First-principles data

We ran B3LYP-D4/C-PCM on the second transition state in the aqueous cleavage of the Ti-N bond of Ti(NH2)3-NHTi(NH2)3 (a cluster model of a nitrogen-rich nitride of Ti) by HF2⁻ (3 further explicit waters, etchant at 1 mol/L, a path on which the metal first binds the new group; at this point: Ti-N breaks) and found that its distance between the central Ti and the leaving N is 3.327 Å and its imaginary frequency (absolute value) is 46 cm^-1.

When gaseous Ti(NMe2)3 is calculated with PBE0-D3(BJ), the d_Ti-N (central atom-ligand bond) is 1.912 Å, the IAO charge on the central Ti is 1.12 e and the central-atom Ti charge from Bader charge analysis is 1.73 e.

When the second transition state in the aqueous cleavage of the Ti-N bond of Ti(OOH)(OH)2-NHTi(OH)3 (a cluster model of titanium nitride in peroxide) by HF2⁻ (3 further explicit waters, etchant at 1 mol/L, a path on which the metal first binds the new group; at this point: Ti-F forms) is calculated with B3LYP-D4/C-PCM, the distance between the central Ti and the leaving N is 2.213 Å, the imaginary frequency (absolute value) is 61 cm^-1, the length of the forming Ti–F bond is 2.990 Å and the angle between the incoming and leaving groups at the reaction center is 90 °.

When gas-phase ligand exchange between TiBr₄ and Al(N(CH₃)₂)3 to form Ti(N(CH₃)₂)Br₃ and Al(N(CH₃)₂)2Br is calculated with ωB97X-D3(BJ), the Ti-N distance (new bond, first product) is 1.81 Å, the Ti–N Mayer bond order in the first product (new bond) is 1.26, the net atomic charge of Ti in the first product by Hirshfeld partitioning is 0.36 e, the Al–Br internuclear separation for the new bond in the second-listed product is 2.26 Å, the MBO(Al–Br) for the new bond in the second product is 1.12 and the Hirshfeld charge on Al in the second product is 0.54 e.

When gaseous Ti(NMe2)(OH)2⁺ (singlet, cation of: (dimethylamido)dihydroxotitanium) is calculated with ωB97X-D3(BJ), the r(Ti-N) is 1.806 Å, the r(Ti-O) (center to ligand) is 1.756 Å, the N–Ti–O valence angle is 114 ° and the bond angle ∠(O–Ti–O) is 132 °.

When the first intermediate in the aqueous cleavage of the Ti-N bond of Ti(OOH)(OH)2-NHTi(OH)3 (a cluster model of titanium nitride in peroxide) by HO2⁻ (keeping its O-O bond) (3 further explicit waters, etchant at 1 mol/L, a path on which the metal first binds the new group; at this point: with the bond whole and a new group other than water on the metal) is calculated with B3LYP-D4/C-PCM, the distance between the central Ti and the leaving N is 2.144 Å.

We ran ωB97X-D3(BJ) on gaseous Ti(NH2)3⁺ (singlet, cation of: triamidotitanium) and found that its r(Ti-N) (center to ligand) is 1.831 Å and its bond angle ∠(N–Ti–N) is 120 °.

When the substitutional-interstitial Ti-N pair (Ti on the Mo site) in cubic molybdenum (#229) (supercell, N_sites = 108) is calculated with r2SCAN, the Ti–N separation in the most stable configuration found is 1.89 Å.

When the first transition state in the aqueous cleavage of the Ti-N bond of Ti(OH)3-NHTi(OH)3 (a cluster model of the oxidised surface of a nitride of Ti) by NH3 (3 further explicit waters, etchant at 1 mol/L, a path on which the metal first binds the new group; at this point: Ti-N forms) is calculated with B3LYP-D4/C-PCM, the distance between the central Ti and the leaving N is 2.050 Å, the imaginary frequency (absolute value) is 166 cm^-1, the length of the forming Ti–N bond is 3.069 Å and the angle between the incoming and leaving groups at the reaction center is 78 °.

When the intermediate in the aqueous cleavage of the Ti-N bond of Ti(NH2)3-NHTi(NH2)3 (a cluster model of a nitrogen-rich nitride of Ti) by H3PO4 (3 further explicit waters, etchant at 1 mol/L, a path on which the metal first binds the new group; at this point: with the bond whole and a new group other than water on the metal) is calculated with B3LYP-D4/C-PCM, the distance between the central Ti and the leaving N is 2.119 Å.

When the transition state in the aqueous cleavage of the Ti-N bond of Ti(NH2)3-NHTi(NH2)3 (a cluster model of a nitrogen-rich nitride of Ti) by water (3 further explicit waters, in pure water, hydrolysis; at this point: Ti-N breaks) is calculated with B3LYP-D4/C-PCM, the distance between the central Ti and the leaving N is 3.113 Å and the imaginary frequency (absolute value) is 106 cm^-1.

When the gas-phase ligand exchange TiCl4 + SiH3N(CH3)2 → Ti(N(CH3)2)Cl3 + SiH3Cl is calculated with ωB97X-D3(BJ), the Ti-N distance (new bond, first product) is 1.81 Å, the Ti–N Mayer bond order in the first product (new bond) is 1.24, the net atomic charge of Ti in the first product by Hirshfeld partitioning is 0.43 e, the Si–Cl internuclear separation for the new bond in the second-listed product is 2.05 Å, the MBO(Si–Cl) for the new bond in the second product is 1.13 and the Hirshfeld charge on Si in the second product is 0.34 e.

When the gas-phase ligand-exchange reaction TiI₄ + SiH₃N(CH₃)₂ → Ti(N(CH₃)₂)I3 + SiH₃I is calculated with ωB97X-D3(BJ), the Ti-N distance (new bond, first product) is 1.81 Å, the Ti–N Mayer bond order in the first product (new bond) is 1.28, the net atomic charge of Ti in the first product by Hirshfeld partitioning is 0.27 e, the Si–I internuclear separation for the new bond in the second-listed product is 2.42 Å, the MBO(Si–I) for the new bond in the second product is 1.14 and the Hirshfeld charge on Si in the second product is 0.28 e.

We ran B3LYP-D4/C-PCM on the second transition state in the aqueous cleavage of the Ti-N bond of Ti(NH2)3-NHTi(NH2)3 (a cluster model of a nitrogen-rich nitride of Ti) by HF (3 further explicit waters, etchant at 1 mol/L, a path on which the metal first binds the new group; at this point: Ti-N breaks) and found that its distance between the central Ti and the leaving N is 3.323 Å and its imaginary frequency (absolute value) is 39 cm^-1.

When gaseous Ti(NMe2)(OH)3⁻ (doublet, anion of: (dimethylamido)trihydroxotitanium) is calculated with ωB97X-D3(BJ), the r(Ti-N) is 1.982 Å, the length of the shortest bond between central Ti and ligand O is 1.923 Å, the longest center-to-ligand Ti–O distance is 1.951 Å, the smallest ∠(N–Ti–O) is 101 °, the maximum N–Ti–O valence angle is 110 ° and the minimum bond angle θ(O–Ti–O) is 110 °.

We ran B3LYP-D4/C-PCM on the second transition state in the aqueous cleavage of the Ti-N bond of Ti(OOH)(OH)2-NHTi(OH)3 (a cluster model of titanium nitride in peroxide) by HCl (3 further explicit waters, etchant at 1 mol/L, its parts already together, a path on which the metal first binds the new group; at this point: Ti-N breaks) and found that its distance between the central Ti and the leaving N is 3.182 Å and its imaginary frequency (absolute value) is 78 cm^-1.

When gas-phase ligand exchange between TiI₄ and Al(N(CH₃)₂)3 to form Ti(N(CH₃)₂)I3 and Al(N(CH₃)₂)2I is calculated with ωB97X-D3(BJ), the Ti-N distance (new bond, first product) is 1.81 Å, the Ti–N Mayer bond order in the first product (new bond) is 1.28, the net atomic charge of Ti in the first product by Hirshfeld partitioning is 0.27 e, the Al–I internuclear separation for the new bond in the second-listed product is 2.46 Å, the MBO(Al–I) for the new bond in the second product is 1.13 and the Hirshfeld charge on Al in the second product is 0.52 e.

We ran ωB97X-D3(BJ) on gaseous Ti(NMe2)2(OH) (name: bis(dimethylamido)(hydroxo)titanium) and found that its r(Ti-N) (center to ligand) is 1.903 Å, its r(Ti-O) is 1.826 Å, its bond angle ∠(N–Ti–N) is 121 °, its smallest ∠(N–Ti–O) is 116 ° and its maximum N–Ti–O valence angle is 122 °.

We ran B3LYP-D4/C-PCM on the second intermediate in the aqueous cleavage of the Ti-N bond of Ti(NH2)3-NHTi(NH2)3 (a cluster model of a nitrogen-rich nitride of Ti) by HF with H3O⁺ (3 further explicit waters, etchant at 1 mol/L, its parts already together, a path on which the metal first binds the new group; at this point: with the bond whole and a new group other than water on the metal) and found that its distance between the central Ti and the leaving N is 2.128 Å.

When the product complex of the gas-phase ligand exchange Ti(N(CH3)2)4 + AlH(CH3)2 → TiH(N(CH3)2)3 + Al(N(CH3)2)(CH3)2 (multiplicity: singlet) is calculated with ωB97X-D3(BJ), the length of the Ti–N bond that is cleaved in the reaction is 2.22 Å, the Mayer bond order (MBO) of the Ti–N bond cleaved during the reaction is 0.45, the length of the Al–H bond that is cleaved in the reaction is 3.95 Å, the Mayer bond order (MBO) of the Al–H bond cleaved during the reaction is 0.00, the Ti-H bond distance (bond that forms during the reaction) is 1.70 Å and the MBO of the Ti–H bond that forms in the reaction is 0.98.

When gaseous Ti(NMe2)⁻ (triplet, anion of: (dimethylamido)titanium) is calculated with ωB97X-D3(BJ), the r(Ti-N) is 1.993 Å.

When the third transition state in the aqueous cleavage of the Ti-N bond of Ti(OH)3-NHTi(OH)3 (a cluster model of the oxidised surface of a nitride of Ti) by HO2⁻ (keeping its O-O bond) (3 further explicit waters, etchant at 1 mol/L, a path on which the metal first binds the new group; at this point: Ti-N breaks) is calculated with B3LYP-D4/C-PCM, the distance between the central Ti and the leaving N is 3.042 Å and the imaginary frequency (absolute value) is 112 cm^-1.

We ran ωB97X-D3(BJ) on gaseous Ti(NH2)2 (name: diamidotitanium) and found that its r(Ti-N) (center to ligand) is 1.926 Å and its bond angle ∠(N–Ti–N) is 131 °.

When the gas-phase silylation Ti(N(CH3)2)3Cp + SiH4 → Ti(N(CH3)2)2(SiH3)Cp + HN(CH3)2 is calculated with ωB97X-D3(BJ), the Ti–N interatomic distance for the bond that reacts in the first reactant is 1.91 Å, the Mayer bond order of the reacting Ti-N bond in the first reactant is 1.00, the Ti Hirshfeld charge (first reactant) is 0.44 e, the H–Si interatomic distance for the bond undergoing reaction in the second reactant is 1.48 Å and the BO_Mayer(H–Si) of the reacting bond in reactant 2 is 0.96.

When the reactant complex of the gas-phase ligand exchange Ti(N(CH3)2)4 + AlH3 → TiH(N(CH3)2)3 + AlH2(N(CH3)2) (multiplicity: singlet) is calculated with ωB97X-D3(BJ), the length of the Ti–N bond that is cleaved in the reaction is 2.07 Å, the Mayer bond order (MBO) of the Ti–N bond cleaved during the reaction is 0.57, the length of the Al–H bond that is cleaved in the reaction is 1.61 Å, the Mayer bond order (MBO) of the Al–H bond cleaved during the reaction is 0.88, the Ti-H bond distance (bond that forms during the reaction) is 3.21 Å and the MBO of the Ti–H bond that forms in the reaction is 0.07.

We ran ωB97X-D3(BJ) on the product complex of the gas-phase protolysis Ti(N(CH3)2)4 + NH3 → Ti(N(CH3)2)3(NH2) + HN(CH3)2 (multiplicity: singlet) and found that its length of the Ti–N bond that is cleaved in the reaction is 2.43 Å, its Mayer bond order (MBO) of the Ti–N bond cleaved during the reaction is 0.24, its length of the H–N bond that is cleaved in the reaction is 2.89 Å, its Mayer bond order (MBO) of the H–N bond cleaved during the reaction is 0.00, its Ti-N bond distance (bond that forms during the reaction) is 1.94 Å and its MBO of the Ti–N bond that forms in the reaction is 1.08.

When the first transition state in the aqueous cleavage of the Ti-N bond of Ti(NH2)3-NHTi(NH2)3 (a cluster model of a nitrogen-rich nitride of Ti) by H2O2 (keeping its O-O bond) (3 further explicit waters, etchant at 1 mol/L, a path on which the metal first binds the new group; at this point: Ti-O forms and H transfer) is calculated with B3LYP-D4/C-PCM, the distance between the central Ti and the leaving N is 2.166 Å, the imaginary frequency (absolute value) is 883 cm^-1, the length of the forming Ti–O bond is 2.652 Å and the angle between the incoming and leaving groups at the reaction center is 87 °.

We ran ωB97X-D3(BJ) on the gas-phase protolysis Ti(N(CH3)2)4 + N2H4 → Ti(N(CH3)2)3(NH2NH) + HN(CH3)2 and found that its Ti-N distance (new bond, first product) is 1.92 Å, its Ti–N Mayer bond order in the first product (new bond) is 1.14, its net atomic charge of Ti in the first product by Hirshfeld partitioning is 0.48 e, its H–N internuclear separation for the new bond in the second-listed product is 1.01 Å and its MBO(H–N) for the new bond in the second product is 0.98.

We ran ωB97X-D3(BJ) on the transition state of the gas-phase protolysis Ti(N(CH3)2)4 + N2H4 → Ti(N(CH3)2)3(NH2NH) + HN(CH3)2 (singlet path) and found that its breaking Ti–N bond length is 2.18 Å, its bond order (Mayer) of the Ti–N bond undergoing cleavage is 0.52, its breaking H–N bond length is 1.19 Å, its bond order (Mayer) of the H–N bond undergoing cleavage is 0.56, its length of the forming Ti–N bond is 2.23 Å and its MBO of the forming Ti–N bond is 0.73.

We ran B3LYP-D4/C-PCM on the second transition state in the aqueous cleavage of the Ti-N bond of Ti(OH)3-NH2 (a cluster model of the oxidised surface of a nitride of Ti) by HF with H3O⁺ (3 further explicit waters, etchant at 1 mol/L, its parts already together, a path on which the metal first binds the new group; at this point: Ti-N breaks and H transfer) and found that its distance between the central Ti and the leaving N is 2.963 Å and its imaginary frequency (absolute value) is 142 cm^-1.